Relaxed structures from a DFT study of an Al vacancy near the interface of pseudomorphic Al0.25Ga0.75N on GaN(0001)

They can include metastable forms and reference structures, such as a clean host or a free molecule. Learned potentials proposed many of the starting structures, and made any amorphous part.

A periodic cell (Al19Ga140N160, net moment 3 μB), relaxed in r2SCAN:
319
Lattice="12.7344 0 0 0 11.0283 0 0 0 25.7721" pbc="T T T"
N -0.001 1.841 0.718
N 3.181 1.838 0.675
N 6.366 1.83 0.715
N 9.552 1.838 0.676
N 1.587 4.595 0.717
N 4.767 4.6 0.715
N 7.966 4.6 0.715
N 11.146 4.595 0.717
N -0.001 7.353 0.669
N 3.18 7.356 0.717
N 6.366 7.355 0.674
N 9.553 7.356 0.717
N 1.591 10.109 0.717
N 4.771 10.107 0.717
N 7.961 10.107 0.717
N 11.141 10.109 0.717
Ga 1.595 0.922 1.344
Ga 4.768 0.92 1.342
Ga 7.964 0.92 1.342
Ga 11.138 0.922 1.344
Ga 3.18 3.671 1.342
Ga 6.366 3.677 1.333
Ga 9.552 3.671 1.342
Ga 1.585 6.437 1.342
Ga 4.778 6.439 1.341
Ga 7.954 6.439 1.341
Ga 11.148 6.437 1.342
Ga -0.001 9.184 1.342
Ga 6.366 9.186 1.344
Ga -0.001 3.676 1.355
Ga 3.181 9.191 1.355
Ga 9.552 9.191 1.355
N 1.592 0.92 3.299
N 4.772 0.92 3.297
N 7.96 0.92 3.297
N 11.14 0.92 3.299
N -0.001 3.677 3.306
N 3.182 3.675 3.297
N 6.366 3.677 3.292
N 9.55 3.675 3.297
N 1.588 6.435 3.297
N 4.776 6.436 3.297
N 7.956 6.436 3.297
N 11.144 6.435 3.297
N -0.001 9.188 3.297
N 3.182 9.191 3.305
N 6.366 9.19 3.298
N 9.55 9.191 3.305
Ga -0.001 1.838 3.936
Ga 3.182 1.839 3.937
Ga 6.366 1.84 3.929
Ga 9.55 1.839 3.938
Ga 1.592 4.597 3.935
Ga 4.776 4.596 3.929
Ga 7.957 4.595 3.929
Ga 11.141 4.597 3.935
Ga -0.001 7.353 3.938
Ga 3.182 7.352 3.934
Ga 6.366 7.353 3.937
Ga 9.55 7.352 3.935
Ga 1.59 10.11 3.935
Ga 4.775 10.111 3.935
Ga 7.957 10.111 3.935
Ga 11.143 10.11 3.935
N -0.001 1.839 5.89
N 3.183 1.839 5.891
N 6.366 1.839 5.886
N 9.55 1.839 5.891
N 1.591 4.596 5.889
N 4.775 4.596 5.886
N 7.958 4.596 5.886
N 11.141 4.596 5.889
N -0.001 7.353 5.891
N 3.183 7.353 5.889
N 6.366 7.353 5.89
N 9.55 7.353 5.889
N 1.591 10.11 5.89
N 4.775 10.11 5.889
N 7.958 10.11 5.889
N 11.142 10.11 5.89
Ga 1.591 0.92 6.526
Ga 4.775 0.92 6.525
Ga 7.957 0.92 6.525
Ga 11.142 0.92 6.526
Ga -0.001 3.677 6.526
Ga 3.183 3.678 6.525
Ga 6.366 3.677 6.524
Ga 9.549 3.678 6.525
Ga 1.591 6.434 6.526
Ga 4.774 6.433 6.525
Ga 7.958 6.433 6.525
Ga 11.141 6.434 6.526
Ga -0.001 9.191 6.527
Ga 3.183 9.191 6.526
Ga 6.366 9.191 6.526
Ga 9.55 9.191 6.526
N 1.591 0.92 8.48
N 4.775 0.92 8.479
N 7.957 0.92 8.479
N 11.142 0.92 8.48
N -0.001 3.677 8.482
N 3.183 3.677 8.479
N 6.366 3.677 8.48
N 9.549 3.677 8.479
N 1.591 6.434 8.48
N 4.774 6.434 8.479
N 7.958 6.434 8.479
N 11.141 6.434 8.48
N -0.001 9.191 8.48
N 3.182 9.191 8.482
N 6.366 9.191 8.479
N 9.55 9.191 8.482
Ga -0.001 1.838 9.117
Ga 3.183 1.839 9.114
Ga 6.366 1.838 9.116
Ga 9.55 1.839 9.114
Ga 1.592 4.597 9.117
Ga 4.773 4.596 9.116
Ga 7.959 4.596 9.116
Ga 11.14 4.597 9.117
Ga -0.001 7.353 9.115
Ga 3.183 7.352 9.117
Ga 6.366 7.353 9.114
Ga 9.55 7.352 9.117
Ga 1.59 10.111 9.117
Ga 4.775 10.111 9.116
Ga 7.957 10.111 9.116
Ga 11.143 10.111 9.117
N -0.001 1.836 11.071
N 3.183 1.839 11.066
N 6.366 1.836 11.071
N 9.55 1.839 11.066
N 1.593 4.597 11.072
N 4.772 4.597 11.071
N 7.96 4.597 11.071
N 11.139 4.597 11.072
N -0.001 7.353 11.067
N 3.183 7.35 11.072
N 6.366 7.353 11.066
N 9.55 7.35 11.072
N 1.588 10.111 11.072
N 4.777 10.111 11.071
N 7.956 10.112 11.071
N 11.144 10.111 11.072
Ga 1.592 0.92 11.71
Ga 4.773 0.921 11.71
Ga 7.959 0.921 11.71
Ga 11.14 0.92 11.71
Ga -0.001 3.677 11.699
Ga 3.182 3.675 11.71
Ga 6.366 3.677 11.699
Ga 9.55 3.675 11.71
Ga 1.589 6.435 11.711
Ga 4.776 6.435 11.71
Ga 7.956 6.435 11.71
Ga 11.143 6.435 11.711
Ga -0.001 9.189 11.711
Ga 3.182 9.191 11.699
Ga 6.366 9.19 11.709
Ga 9.55 9.191 11.699
N 6.366 3.677 13.646
N 12.733 3.676 13.646
N 3.182 9.191 13.646
N 9.55 9.191 13.646
N 1.621 0.937 13.669
N 4.743 0.937 13.669
N 7.989 0.938 13.669
N 11.111 0.937 13.669
N 3.182 3.641 13.669
N 9.55 3.641 13.669
N 1.559 6.452 13.67
N 4.805 6.452 13.669
N 7.927 6.452 13.669
N 11.173 6.452 13.67
N -0.001 9.155 13.671
N 6.366 9.156 13.668
Ga -0.001 1.839 14.287
Al 3.182 1.838 14.271
Ga 6.366 1.839 14.285
Al 9.551 1.838 14.271
Ga 1.59 4.596 14.286
Ga 4.774 4.596 14.285
Ga 7.958 4.596 14.285
Ga 11.142 4.596 14.286
Al -0.001 7.353 14.275
Ga 3.182 7.354 14.286
Al 6.366 7.354 14.271
Ga 9.551 7.354 14.286
Ga 1.591 10.11 14.287
Ga 4.774 10.109 14.285
Ga 7.958 10.109 14.285
Ga 11.141 10.11 14.287
N 3.18 1.838 16.162
N 9.552 1.838 16.163
N -0.001 1.874 16.242
N 6.366 1.874 16.241
N 1.559 4.578 16.241
N 4.805 4.579 16.241
N 7.927 4.578 16.242
N 11.174 4.578 16.241
N -0.001 7.352 16.169
N 3.181 7.389 16.241
N 6.366 7.356 16.163
N 9.551 7.389 16.241
N 1.621 10.092 16.243
N 4.743 10.091 16.241
N 7.989 10.091 16.241
N 11.111 10.092 16.243
Ga 1.596 0.923 16.847
Ga 4.765 0.923 16.842
Ga 7.967 0.923 16.842
Ga 11.136 0.923 16.847
Al -0.001 3.676 16.843
Ga 3.18 3.668 16.842
Al 6.366 3.677 16.836
Ga 9.552 3.668 16.842
Ga 1.585 6.437 16.849
Ga 4.781 6.441 16.843
Ga 7.951 6.441 16.843
Ga 11.147 6.437 16.849
Ga -0.001 9.183 16.848
Al 3.182 9.191 16.844
Ga 6.366 9.186 16.849
Al 9.55 9.191 16.844
N -0.001 3.676 18.735
N 6.366 3.677 18.735
N 3.182 9.191 18.735
N 9.55 9.191 18.735
N 1.622 0.937 18.804
N 4.736 0.94 18.794
N 7.997 0.941 18.795
N 11.11 0.937 18.805
N 3.181 3.634 18.795
N 9.552 3.634 18.795
N 1.559 6.451 18.806
N 4.811 6.459 18.796
N 7.921 6.458 18.796
N 11.173 6.451 18.806
N -0.001 9.15 18.805
N 6.366 9.159 18.806
Ga -0.001 1.845 19.409
Al 3.182 1.838 19.406
Al 9.551 1.838 19.406
Ga 6.366 1.853 19.395
Ga 1.588 4.589 19.411
Ga 4.786 4.59 19.397
Ga 7.946 4.59 19.395
Ga 11.145 4.589 19.41
Al -0.001 7.35 19.41
Ga 3.185 7.358 19.411
Al 6.366 7.357 19.407
Ga 9.547 7.359 19.411
Ga 1.596 10.105 19.409
Ga 4.767 10.111 19.411
Ga 7.965 10.112 19.411
Ga 11.136 10.105 19.409
N 6.367 1.639 21.301
N 3.173 1.833 21.298
N 9.561 1.833 21.298
N 4.605 4.696 21.302
N 8.131 4.697 21.301
N -0.001 7.35 21.299
N 6.366 7.367 21.299
N -0.001 1.875 21.369
N 1.545 4.573 21.369
N 11.188 4.574 21.369
N 3.171 7.403 21.369
N 9.561 7.404 21.369
N 1.618 10.092 21.369
N 4.729 10.08 21.369
N 8.003 10.081 21.369
N 11.115 10.092 21.369
Ga 1.59 0.919 21.975
Ga 4.737 0.916 21.99
Ga 7.997 0.917 21.991
Ga 11.143 0.919 21.976
Ga 3.163 3.648 21.99
Ga 9.572 3.647 21.991
Al 0 3.671 21.977
Ga 1.585 6.433 21.971
Ga 11.148 6.433 21.971
Ga 4.788 6.47 21.989
Ga 7.945 6.472 21.99
Ga -0.001 9.178 21.974
Al 3.172 9.193 21.977
Ga 6.366 9.198 21.973
Al 9.561 9.194 21.977
N 1.624 0.939 23.933
N 4.729 0.933 23.937
N 8.003 0.933 23.938
N 11.108 0.939 23.933
N 3.172 3.632 23.937
N 9.561 3.632 23.937
N -0.001 3.674 23.87
N 1.555 6.452 23.93
N 4.807 6.468 23.936
N 7.926 6.468 23.937
N 11.177 6.452 23.93
N -0.001 9.15 23.931
N 3.177 9.192 23.87
N 6.366 9.154 23.932
N 9.555 9.192 23.87
N 6.366 3.677 24.073
Ga -0.001 1.842 24.538
Ga 6.366 1.815 24.519
Ga 1.581 4.594 24.538
Ga 4.754 4.609 24.518
Ga 7.978 4.609 24.519
Ga 11.152 4.594 24.538
Al -0.001 7.352 24.542
Ga 3.176 7.361 24.537
Ga 9.557 7.362 24.537
Ga 1.592 10.109 24.537
Ga 4.767 10.102 24.538
Ga 7.965 10.102 24.538
Ga 11.141 10.108 24.538
Al 3.179 1.837 24.552
Al 9.553 1.837 24.553
Al 6.366 7.357 24.551

A periodic cell (Al19Ga140N160, charge +1, net moment 4 μB), relaxed in r2SCAN:
319
Lattice="12.7344 0 0 0 11.0283 0 0 0 25.7721" pbc="T T T"
N -0.001 1.841 0.716
N 3.181 1.838 0.676
N 6.366 1.831 0.725
N 9.551 1.838 0.676
N 1.587 4.595 0.717
N 4.767 4.601 0.725
N 7.965 4.6 0.724
N 11.145 4.595 0.717
N -0.001 7.353 0.668
N 3.18 7.356 0.716
N 6.366 7.354 0.676
N 9.552 7.356 0.716
N 1.591 10.11 0.715
N 4.771 10.107 0.717
N 7.961 10.107 0.717
N 11.141 10.11 0.715
Ga 1.592 0.921 1.35
Ga 1.583 6.438 1.348
Ga 11.149 6.438 1.348
Ga -0.001 9.184 1.346
Ga 4.762 0.918 1.354
Ga 7.97 0.918 1.354
Ga 11.139 0.921 1.35
Ga 3.175 3.669 1.354
Ga 6.366 3.677 1.353
Ga 9.557 3.668 1.354
Ga 12.733 3.676 1.361
Ga 4.777 6.445 1.354
Ga 7.955 6.445 1.353
Ga 3.179 9.192 1.361
Ga 6.366 9.188 1.352
Ga 9.553 9.192 1.361
N 1.592 0.921 3.299
N 4.772 0.92 3.301
N 7.96 0.92 3.301
N 11.14 0.921 3.299
N 3.182 3.675 3.301
N 6.366 3.677 3.3
N 9.55 3.675 3.3
N 12.733 3.677 3.306
N 1.588 6.435 3.298
N 4.776 6.436 3.3
N 7.956 6.436 3.3
N 11.143 6.435 3.298
N -0.001 9.189 3.297
N 3.182 9.191 3.306
N 6.366 9.19 3.3
N 9.55 9.191 3.306
Ga -0.001 1.838 3.942
Ga 3.181 1.838 3.945
Ga 6.366 1.839 3.94
Ga 9.551 1.838 3.945
Ga 1.59 4.597 3.942
Ga 4.774 4.596 3.94
Ga 7.958 4.596 3.94
Ga 11.142 4.598 3.942
Ga -0.001 7.354 3.943
Ga 3.181 7.353 3.942
Ga 6.366 7.354 3.946
Ga 9.551 7.353 3.942
Ga 1.589 10.11 3.941
Ga 4.774 10.11 3.942
Ga 7.958 10.11 3.942
Ga 11.143 10.11 3.941
N -0.001 1.839 5.892
N 3.183 1.839 5.894
N 6.366 1.839 5.89
N 9.55 1.839 5.894
N 1.591 4.596 5.891
N 4.774 4.596 5.89
N 7.958 4.596 5.89
N 11.141 4.596 5.891
N -0.001 7.353 5.892
N 3.182 7.353 5.891
N 6.366 7.353 5.894
N 9.55 7.353 5.891
N 1.59 10.11 5.891
N 4.775 10.11 5.892
N 7.958 10.11 5.892
N 11.142 10.11 5.891
Ga 1.59 0.919 6.53
Ga 4.775 0.92 6.53
Ga 7.957 0.92 6.53
Ga 11.142 0.919 6.53
Ga -0.001 3.677 6.53
Ga 3.183 3.678 6.53
Ga 6.366 3.677 6.53
Ga 9.549 3.678 6.53
Ga 1.591 6.434 6.53
Ga 4.774 6.434 6.53
Ga 7.958 6.434 6.53
Ga 11.141 6.434 6.53
Ga -0.001 9.191 6.53
Ga 3.182 9.191 6.53
Ga 6.366 9.192 6.531
Ga 9.55 9.191 6.53
N 1.591 0.92 8.482
N 4.775 0.92 8.482
N 7.957 0.92 8.482
N 11.141 0.92 8.482
N -0.001 3.677 8.484
N 3.183 3.677 8.482
N 6.366 3.677 8.484
N 9.549 3.677 8.482
N 1.591 6.434 8.482
N 4.774 6.434 8.482
N 7.958 6.434 8.482
N 11.141 6.434 8.482
N -0.001 9.191 8.481
N 3.182 9.191 8.484
N 6.366 9.191 8.482
N 9.55 9.191 8.484
Ga -0.001 1.838 9.118
Ga 3.183 1.839 9.117
Ga 6.366 1.838 9.119
Ga 9.55 1.839 9.117
Ga 1.592 4.597 9.118
Ga 4.773 4.596 9.119
Ga 7.959 4.596 9.119
Ga 11.14 4.597 9.118
Ga -0.001 7.353 9.116
Ga 3.183 7.352 9.118
Ga 6.366 7.353 9.117
Ga 9.55 7.352 9.118
Ga 1.589 10.111 9.118
Ga 4.775 10.111 9.118
Ga 7.957 10.111 9.118
Ga 11.143 10.111 9.118
N -0.001 1.836 11.073
N 3.183 1.839 11.069
N 6.366 1.837 11.075
N 9.55 1.839 11.069
N 1.593 4.597 11.073
N 4.772 4.597 11.075
N 7.96 4.597 11.075
N 11.139 4.597 11.074
N -0.001 7.353 11.068
N 3.183 7.35 11.074
N 6.366 7.353 11.069
N 9.55 7.35 11.074
N 1.588 10.111 11.073
N 4.776 10.112 11.073
N 7.956 10.112 11.073
N 11.144 10.111 11.073
Ga 1.591 0.92 11.708
Ga 4.773 0.921 11.709
Ga 7.959 0.921 11.709
Ga 11.14 0.92 11.708
Ga -0.001 3.676 11.697
Ga 3.182 3.675 11.709
Ga 6.366 3.677 11.699
Ga 9.55 3.675 11.709
Ga 1.589 6.435 11.708
Ga 4.775 6.435 11.709
Ga 7.957 6.435 11.709
Ga 11.143 6.435 11.708
Ga -0.001 9.189 11.709
Ga 3.182 9.191 11.697
Ga 6.366 9.19 11.707
Ga 9.55 9.191 11.697
N 6.366 3.677 13.65
N 12.733 3.676 13.645
N 3.181 9.191 13.646
N 9.55 9.191 13.646
N 1.621 0.937 13.669
N 4.744 0.938 13.671
N 7.988 0.938 13.671
N 11.111 0.937 13.669
N 3.182 3.642 13.671
N 9.549 3.642 13.671
N 1.559 6.452 13.669
N 4.804 6.452 13.671
N 7.927 6.452 13.671
N 11.173 6.452 13.669
N 6.366 9.156 13.668
N 12.733 9.155 13.67
Ga -0.001 1.839 14.281
Al 3.18 1.838 14.265
Ga 6.366 1.839 14.28
Al 9.552 1.838 14.265
Ga 1.589 4.597 14.279
Ga 4.774 4.596 14.28
Ga 7.958 4.596 14.281
Ga 11.143 4.597 14.279
Al -0.001 7.353 14.27
Ga 3.18 7.354 14.279
Al 6.366 7.355 14.265
Ga 9.552 7.354 14.279
Ga 1.59 10.11 14.281
Ga 4.774 10.108 14.278
Ga 7.958 10.108 14.279
Ga 11.142 10.11 14.281
N 3.179 1.837 16.161
N 9.553 1.837 16.161
N -0.001 1.874 16.241
N 6.366 1.874 16.246
N 1.558 4.579 16.238
N 4.805 4.579 16.246
N 7.927 4.579 16.246
N 11.174 4.579 16.238
N -0.001 7.353 16.167
N 3.179 7.39 16.239
N 6.366 7.357 16.161
N 9.553 7.39 16.239
N 1.62 10.092 16.241
N 4.742 10.09 16.239
N 7.99 10.09 16.239
N 11.112 10.092 16.241
Ga 1.594 0.922 16.839
Ga 4.761 0.919 16.828
Ga 7.971 0.919 16.828
Ga 11.138 0.922 16.839
Ga 3.175 3.667 16.828
Al 6.366 3.677 16.826
Ga 9.557 3.667 16.828
Al 12.733 3.676 16.834
Ga 1.584 6.437 16.839
Ga 4.779 6.446 16.828
Ga 7.953 6.446 16.828
Ga 11.148 6.437 16.839
Al 3.18 9.191 16.834
Ga 6.366 9.187 16.838
Al 9.552 9.191 16.834
Ga 12.733 9.183 16.84
N 6.366 3.677 18.748
N 12.733 3.675 18.73
N 3.18 9.192 18.73
N 9.552 9.192 18.73
N 1.622 0.938 18.802
N 4.732 0.937 18.789
N 7.999 0.937 18.789
N 11.11 0.938 18.802
N 3.176 3.633 18.789
N 9.555 3.633 18.789
N 1.558 6.451 18.802
N 4.809 6.463 18.789
N 7.923 6.463 18.789
N 11.174 6.451 18.802
N 6.366 9.158 18.803
N 12.733 9.151 18.802
Ga -0.001 1.845 19.4
Al 3.178 1.837 19.396
Ga 6.366 1.836 19.352
Al 9.554 1.837 19.396
Ga 1.582 4.592 19.397
Ga 4.771 4.598 19.352
Ga 7.96 4.598 19.352
Ga 11.15 4.592 19.397
Al -0.001 7.352 19.402
Ga 3.179 7.362 19.397
Al 6.366 7.358 19.396
Ga 9.553 7.362 19.397
Ga 1.593 10.106 19.401
Ga 4.764 10.106 19.397
Ga 7.968 10.106 19.397
Ga 11.139 10.106 19.401
N 6.366 1.573 21.275
N 3.174 1.834 21.294
N 9.559 1.834 21.294
N 4.545 4.73 21.275
N 8.186 4.729 21.275
N 6.366 7.363 21.294
N 12.733 7.353 21.294
N -0.001 1.877 21.364
N 1.541 4.579 21.361
N 11.191 4.578 21.361
N 3.167 7.404 21.361
N 9.565 7.404 21.361
N 1.617 10.093 21.363
N 4.73 10.074 21.362
N 8.002 10.075 21.362
N 11.114 10.093 21.363
Ga 1.583 0.916 21.974
Ga 4.711 0.893 21.996
Ga 8.022 0.893 21.996
Ga 11.149 0.916 21.974
Ga 3.128 3.638 21.996
Ga 9.604 3.638 21.996
Al 12.733 3.67 21.975
Ga 1.578 6.437 21.971
Ga 11.154 6.437 21.971
Ga 4.778 6.504 21.995
Ga 7.954 6.504 21.995
Al 3.165 9.194 21.975
Ga 6.366 9.197 21.973
Al 9.567 9.194 21.975
Ga 12.733 9.181 21.971
N 1.625 0.941 23.929
N 4.73 0.933 23.935
N 8.002 0.933 23.935
N 11.107 0.941 23.929
N 3.173 3.632 23.935
N 9.559 3.632 23.935
N 12.733 3.674 23.865
N 1.555 6.452 23.927
N 4.807 6.467 23.935
N 7.925 6.466 23.935
N 11.177 6.453 23.927
N 3.177 9.193 23.866
N 6.366 9.152 23.928
N 9.554 9.193 23.866
N 12.733 9.151 23.928
N 6.366 3.677 24.141
Ga -0.001 1.842 24.541
Ga 6.366 1.786 24.547
Ga 1.574 4.597 24.544
Ga 4.729 4.623 24.547
Ga 8.004 4.623 24.546
Ga 11.158 4.598 24.544
Al -0.001 7.355 24.545
Ga 3.169 7.366 24.544
Ga 9.563 7.366 24.544
Ga 1.59 10.109 24.54
Ga 4.764 10.095 24.545
Ga 7.967 10.095 24.545
Ga 11.142 10.109 24.54
Al 3.176 1.835 24.56
Al 9.556 1.835 24.56
Al 6.366 7.359 24.559

A periodic cell (Al19Ga140N160, charge +4, net moment 1 μB), relaxed in r2SCAN:
319
Lattice="12.7344 0 0 0 11.0283 0 0 0 25.7721" pbc="T T T"
N 6.349 1.88 0.614
N 3.163 1.85 0.672
N 9.535 1.852 0.663
N 12.717 1.852 0.711
N 1.57 4.609 0.719
N 4.761 4.609 0.678
N 7.945 4.613 0.699
N 11.126 4.606 0.708
N 3.164 7.37 0.721
N 6.355 7.372 0.679
N 9.534 7.372 0.708
N 12.717 7.364 0.664
N 1.578 10.12 0.71
N 4.76 10.124 0.716
N 7.943 10.131 0.709
N 11.126 10.122 0.706
Ga 4.753 0.942 1.344
Ga 7.946 0.946 1.343
Ga 6.341 3.692 1.345
Ga 1.574 0.927 1.368
Ga 11.128 0.928 1.364
Ga 3.158 3.681 1.363
Ga 9.556 3.669 1.378
Ga 12.719 3.684 1.381
Ga 1.564 6.453 1.369
Ga 4.762 6.461 1.365
Ga 7.937 6.479 1.382
Ga 11.137 6.453 1.364
Ga 3.16 9.206 1.383
Ga 6.352 9.204 1.375
Ga 9.543 9.212 1.377
Ga 12.719 9.194 1.36
N 1.582 0.93 3.3
N 4.77 0.937 3.277
N 7.941 0.938 3.276
N 11.127 0.931 3.297
N 3.174 3.687 3.292
N 6.356 3.688 3.272
N 9.537 3.686 3.298
N 12.721 3.686 3.308
N 1.577 6.445 3.302
N 4.766 6.443 3.295
N 7.946 6.444 3.302
N 11.131 6.445 3.298
N 3.173 9.204 3.31
N 6.356 9.201 3.301
N 9.537 9.203 3.304
N 12.722 9.199 3.297
Ga 6.355 1.852 3.948
Ga 4.764 4.606 3.949
Ga 3.174 1.848 3.95
Ga 9.537 1.845 3.954
Ga 12.722 1.847 3.956
Ga 1.581 4.607 3.954
Ga 7.946 4.604 3.952
Ga 11.133 4.609 3.958
Ga 3.171 7.362 3.955
Ga 6.353 7.364 3.961
Ga 9.543 7.364 3.958
Ga 12.723 7.364 3.958
Ga 1.578 10.12 3.957
Ga 4.765 10.126 3.952
Ga 7.946 10.125 3.951
Ga 11.134 10.12 3.954
N 3.179 1.844 5.89
N 6.36 1.847 5.887
N 9.541 1.844 5.891
N 12.726 1.844 5.895
N 1.586 4.601 5.894
N 4.771 4.601 5.888
N 7.949 4.601 5.889
N 11.133 4.602 5.895
N 3.178 7.359 5.894
N 6.359 7.36 5.896
N 9.542 7.359 5.895
N 12.726 7.359 5.896
N 1.584 10.116 5.896
N 4.769 10.12 5.891
N 7.951 10.12 5.89
N 11.135 10.116 5.894
Ga 1.586 0.925 6.538
Ga 4.769 0.927 6.54
Ga 7.95 0.927 6.54
Ga 11.135 0.925 6.539
Ga 3.178 3.682 6.538
Ga 6.359 3.682 6.542
Ga 9.542 3.682 6.539
Ga 12.728 3.682 6.539
Ga 1.585 6.439 6.539
Ga 4.768 6.438 6.54
Ga 7.952 6.439 6.539
Ga 11.135 6.44 6.541
Ga 3.177 9.198 6.539
Ga 6.36 9.2 6.539
Ga 9.542 9.199 6.539
Ga 12.727 9.197 6.54
N 1.59 0.922 8.486
N 4.773 0.922 8.488
N 7.953 0.922 8.488
N 11.138 0.922 8.486
N 3.182 3.678 8.486
N 6.364 3.677 8.491
N 9.546 3.678 8.487
N 12.731 3.679 8.488
N 1.589 6.435 8.486
N 4.772 6.433 8.487
N 7.955 6.434 8.486
N 11.139 6.436 8.487
N 3.182 9.193 8.489
N 6.363 9.194 8.487
N 9.545 9.193 8.489
N 12.731 9.193 8.487
Ga 3.181 1.84 9.122
Ga 6.364 1.839 9.127
Ga 9.547 1.84 9.121
Ga 12.732 1.839 9.12
Ga 1.591 4.598 9.121
Ga 4.772 4.597 9.125
Ga 7.956 4.597 9.124
Ga 11.139 4.598 9.12
Ga 3.18 7.353 9.121
Ga 6.364 7.354 9.118
Ga 9.547 7.353 9.12
Ga 12.732 7.354 9.119
Ga 1.588 10.112 9.121
Ga 4.773 10.113 9.124
Ga 7.954 10.112 9.123
Ga 11.141 10.112 9.12
N 0.002 1.833 11.077
N 3.186 1.835 11.079
N 6.367 1.833 11.089
N 9.55 1.835 11.078
N 1.596 4.595 11.078
N 4.776 4.593 11.085
N 7.96 4.594 11.085
N 11.142 4.594 11.078
N 0.003 7.349 11.073
N 3.185 7.347 11.079
N 6.367 7.35 11.073
N 9.551 7.347 11.078
N 1.591 10.108 11.079
N 4.777 10.11 11.085
N 7.957 10.109 11.084
N 11.147 10.108 11.077
Ga 1.593 0.916 11.705
Ga 4.774 0.917 11.712
Ga 7.961 0.917 11.709
Ga 11.145 0.916 11.701
Ga 0.003 3.674 11.693
Ga 3.183 3.672 11.706
Ga 6.368 3.674 11.701
Ga 9.554 3.673 11.702
Ga 1.592 6.431 11.707
Ga 4.777 6.433 11.705
Ga 7.958 6.434 11.704
Ga 11.147 6.432 11.702
Ga 0.002 9.185 11.704
Ga 3.182 9.185 11.695
Ga 6.367 9.184 11.704
Ga 9.554 9.187 11.69
N 9.557 9.183 13.647
N 1.628 0.928 13.676
N 4.75 0.93 13.698
N 7.991 0.93 13.693
N 11.12 0.929 13.67
N 3.187 3.635 13.678
N 9.559 3.636 13.673
N 0.009 3.67 13.65
N 6.372 3.668 13.672
N 1.568 6.443 13.678
N 4.809 6.444 13.677
N 7.932 6.448 13.676
N 11.18 6.446 13.671
N 0.005 9.148 13.673
N 6.369 9.143 13.678
N 3.185 9.179 13.654
Al 9.566 1.834 14.247
Ga 0.006 1.832 14.266
Al 3.179 1.836 14.258
Ga 6.372 1.831 14.273
Ga 1.597 4.59 14.274
Ga 4.771 4.594 14.266
Ga 7.974 4.595 14.26
Ga 11.154 4.592 14.264
Al 0.007 7.346 14.26
Ga 3.188 7.341 14.277
Al 6.368 7.34 14.264
Ga 9.561 7.345 14.264
Ga 1.595 10.1 14.271
Ga 4.776 10.09 14.264
Ga 7.965 10.089 14.258
Ga 11.151 10.102 14.266
N 3.178 1.838 16.174
N 9.573 1.831 16.157
N 0.009 1.865 16.24
N 4.808 4.572 16.248
N 7.949 4.577 16.239
N 11.19 4.57 16.236
N 0.01 7.342 16.166
N 6.365 7.336 16.178
N 9.564 7.378 16.237
N 1.631 10.079 16.246
N 4.746 10.066 16.247
N 7.997 10.063 16.24
N 11.121 10.082 16.239
N 6.375 1.862 16.316
N 1.576 4.566 16.252
N 3.195 7.369 16.257
Ga 1.592 0.905 16.822
Ga 4.731 0.885 16.768
Ga 8.02 0.883 16.758
Ga 11.158 0.907 16.816
Al 0.012 3.667 16.819
Ga 3.191 3.668 16.834
Al 6.381 3.711 16.774
Ga 9.575 3.665 16.802
Ga 1.59 6.426 16.827
Ga 4.784 6.42 16.845
Ga 7.968 6.441 16.812
Ga 11.161 6.427 16.819
Ga 0.006 9.171 16.822
Al 3.18 9.167 16.828
Ga 6.371 9.163 16.821
Al 9.57 9.173 16.816
N 0.018 3.665 18.726
N 6.395 3.683 18.728
N 3.191 9.164 18.738
N 9.561 9.181 18.725
N 1.634 0.922 18.798
N 4.736 0.914 18.812
N 8.02 0.909 18.797
N 11.119 0.927 18.793
N 3.214 3.629 18.837
N 9.574 3.623 18.777
N 1.566 6.44 18.803
N 11.185 6.442 18.794
N 7.934 6.452 18.788
N 0.005 9.14 18.796
N 6.369 9.132 18.807
Ga 6.383 1.816 18.913
N 4.821 6.398 18.854
Ga 7.995 4.593 19.328
Ga 0.008 1.836 19.367
Al 3.172 1.828 19.379
Al 9.577 1.837 19.359
Ga 4.818 4.54 19.417
Ga 1.593 4.589 19.378
Ga 11.169 4.588 19.372
Al 0.007 7.343 19.387
Ga 3.187 7.327 19.393
Al 6.375 7.329 19.396
Ga 9.568 7.347 19.372
Ga 1.596 10.087 19.38
Ga 4.772 10.069 19.369
Ga 7.973 10.068 19.359
Ga 11.151 10.097 19.377
N 3.15 1.836 21.284
N 9.565 1.849 21.268
N -0.001 1.882 21.343
N 11.199 4.577 21.346
N 8.184 4.724 21.256
N 0.005 7.346 21.287
N 6.363 7.347 21.304
N 9.568 7.394 21.347
N 7.987 10.068 21.343
N 1.562 4.576 21.352
N 3.2 7.339 21.367
N 1.625 10.072 21.354
N 4.736 10.061 21.35
N 11.111 10.094 21.352
N 4.901 4.472 21.535
Ga 8.279 0.75 22.047
Ga 1.528 0.885 21.969
Ga 11.189 0.909 21.963
Ga 3.065 3.621 22.023
Ga 9.609 3.663 21.967
Al 12.733 3.675 21.961
Ga 1.573 6.432 21.976
Ga 11.161 6.433 21.957
Ga 4.799 6.475 22.035
Ga 7.965 6.495 21.969
Al 3.147 9.132 21.967
Ga 6.362 9.175 21.987
Al 9.587 9.162 21.958
Ga 12.729 9.167 21.965
Ga 4.441 0.74 22.065
N 5.75 3.561 22.168
N 5.929 3.623 23.428
N 12.713 3.677 23.85
N 9.533 9.22 23.846
N 1.603 0.943 23.914
N 4.697 0.927 23.915
N 7.975 0.965 23.888
N 11.083 0.956 23.909
N 3.112 3.637 23.937
N 9.538 3.642 23.91
N 1.536 6.463 23.925
N 7.905 6.482 23.916
N 11.16 6.464 23.916
N 3.162 9.204 23.851
N 6.354 9.16 23.926
N 12.715 9.161 23.917
N 4.781 6.509 23.956
Ga 6.33 1.8 24.464
Ga 4.622 4.693 24.55
Ga 1.569 10.113 24.549
Ga 11.135 10.124 24.546
Al 3.124 1.849 24.583
Al 9.557 1.859 24.572
Ga 12.715 1.851 24.552
Ga 1.526 4.619 24.566
Ga 11.18 4.618 24.552
Ga 8.203 4.765 24.623
Ga 3.131 7.392 24.567
Al 6.347 7.373 24.582
Ga 9.576 7.41 24.552
Al 12.718 7.37 24.552
Ga 4.746 10.068 24.574
Ga 7.945 10.085 24.567
